Simulation summary

Crystal  Symmetry  System  Theory  Remark  Result
β-Si3N4(0001) with 6.0 NH2 and 6.0 NH per nm²  -  band of the antisymmetric Si-N stretch of N bonded to Hf and two Si (one mode per cell) at the reacting site before the step N-HfCl3* + N2H4 → N-HfCl2(NHNH2)* + HCl (earlier: HfCl4 binds at N-H and loses Cl as HCl), 1.5 nm² cell  r2SCAN+rVV10  not checked against measurements  out-of-plane IR intensity per cell 61 km/mol
protolytic elimination of HBr from Ti(NH2)2Br2 + NH3 to form Ti(NH2)3Br in the gas phase  -  -  ωB97X-D3(BJ)  -  length of the reacting Ti–Br bond in the first reactant 2.36 Å; Mayer bond order of the reacting Ti-Br bond in the first reactant 1.04; Hirshfeld charge of Ti in the first reactant 0.46 e; r(H-N) for the reacting bond of reactant 2 1.01 Å; H–N Mayer bond order in the second reactant (reacting bond) 1.00
an O vacancy near the interface of Al2SiO5 on GaN(0001)  -  2.5 Å into the amorphous Al2SiO5 from interface 2, the N face, (000-1), of GaN against Al2SiO5, at a site bonded to 1 Al + 1 Si  TASK  one site in one model; a metastable level in HSE06; not converged with the cell's size; the same calculation in HSE06 missed its lab check  (+1/0) charge transition level above the VBM of GaN 1.79 eV
3C-SiC  F-43m  Mo_Si defect, 3C polytype, charge 0, spin 1, about Td symmetry, nucleus: C with 4 Si at 1.88 to 1.89 Å, 4.78 Å from the atom with the most spin, mean of 12 alike  HSE06 hybrid DFT  -  A_iso(¹³C) 1.85 MHz; ¹³C anisotropic hyperfine parameter b (A∥ = a + 2b) 0.24 MHz; site spin magnetisation (Voronoi-cell integration) 0.003 electrons; integrated s spin density inside the atomic PAW sphere 0.001 electrons; p-projected spin magnetization within the atom's PAW sphere 0.001 electrons
Si  -  Al_Si-Cr_i, lowest-energy configuration for each charge state  DD-r2SCAN  -  lowest principal value of the force dipole tensor at defect charge q = 0 (positive when it dilates the crystal) 6.8 eV; median of the three elastic dipole tensor eigenvalues for the defect with charge 0 (positive when the crystal tends to expand) 6.8 eV; largest principal value of the elastic dipole tensor in charge state 0 (positive for lattice expansion) 8.9 eV
amorphous InGaZnO4 (cooled at 3 K/ps)  -  O atom (neighbours Ga at 1.84 Å (which has 4 O), Zn at 1.94 Å (3 O), In at 2.19 Å (5 O), In at 2.50 Å (5 O); H at 2.25 Å; 2.25 Å from the defect) at an O vacancy holding one H (charge -1; as H on metal; the missing O was bonded to 2 In and 1 Zn; nearest metals In at 1.8 Å, In at 1.9 Å, Zn at 2.2 Å, Ga at 3.3 Å and Zn at 3.5 Å)  r2SCAN meta-GGA  such values missed their lab check; a learned potential made the glass; it may ionize in a larger cell; metals trap two of the electrons, and in HSE06 such forms are almost never as stable as charge +1  electric quadrupole coupling constant C_Q of the O-17 nucleus 2.13 MHz; quadrupolar asymmetry parameter ηQ 0.81
reaction Ti(N(CH3)2)2Cl2* → Ti(N(CH3)2)2Cl* + Cl* on Al-terminated Al3Ti(110) precovered with 17.1 H per nm²  -  A = 1.4 nm²  RPBE//rev-vdW-DF2  the barrier may be far too high, as the path may not begin at the reactant's lowest pose; the layer rearranges into a higher form than its reference, and a lower one may exist; the search may have missed a lower arrangement of the layer; any barrier to entering the layer is left out; the top lies below the separated reactants or products  saddle-point energy with respect to the gaseous reactant 0.42 eV
rhombohedral LaAlO3  -  N_O-V_O, lowest-energy configuration for each charge state  HSE06 hybrid DFT  rough, as the host's stress is far from linear; not checked against measurements  lowest principal value of the force dipole tensor at defect charge q = +1, Fermi level at the top of the valence band (positive when it dilates the crystal) -3.1 eV; intermediate principal double-force moment of the defect (elastic dipole, positive = expansive), charge +1, Fermi level at the top of the valence band 3.6 eV; P1 in the +1 charge state for EF = Ev (elastic dipole principal values ordered P1 ≥ P2 ≥ P3, positive for dilatation of the crystal) 5.0 eV
pre-reaction complex of the gas-phase ligand exchange Ta(CH3)3Cl2 + Ga(CH3)3 → Ta(CH3)4Cl + Ga(CH3)2Cl  -  in the singlet electronic state  PW6B95-D3(BJ)//ωB97X-D3(BJ)  not checked against measurements  H(298 K) − ΣH(free reactants, 298 K) 6.3 kJ mol⁻¹
gas-phase protolysis Ni(CH2CHCH2)Cp + HN(CH3)2 → Ni(N(CH3)2)Cp + CH3CHCH2  -  -  PBE0-D3(BJ)//ωB97X-D3(BJ)  the same calculation in ωB97M-V missed its lab check on activation energies  ΔH‡(298 K) relative to separated reactants on the triplet surface 68.2 kJ mol⁻¹
CpZr(NMe2)3 adsorbate on the otherwise clean Ta(110) surface  -  molecular adsorption, coverage 0.81 nm⁻²  vdW-DF2  the same calculation in r2SCAN+rVV10 missed its lab check; partly dissociated, with a bond stretched by over 18%; at best metastable, as a reacted form is lower in r2SCAN+rVV10  adsorption energy, defined as E(adsorbate/surface) − E(surface) − E(free adsorbate) -1.58 eV
CH3OH* → CH3O* + H* on Ru(0001) already carrying 2.9 × 10¹⁴ CH2CHCH2/cm²  -  A = 1.02 nm²  RPBE//rev-vdW-DF2  -  activation barrier relative to the adsorbed reactant 0.96 eV; reverse reaction barrier with respect to separately adsorbed products 1.07 eV